Computed values

[r2SCAN] TiPd3Zn (space group C2/c, No. 15): Ti 3d orbital occupancy per atom = 2.8, EF-referenced center of mass of the occupied Ti 3d partial DOS = -2.32 eV, Pd 4d orbital occupancy per atom = 9.3, EF-referenced center of mass of the occupied Pd 4d partial DOS = -3.33 eV, Zn 3d orbital occupancy per atom = 10, EF-referenced center of mass of the occupied Zn 3d partial DOS = -7.26 eV